Calculated properties

DFT (PBEsol) predicts that a Na adatom on Cu(100) (remark: the same calculation in r2SCAN+rVV10 missed its lab check on barriers) has a lowest-barrier direction's hop activation energy of 0.083 eV.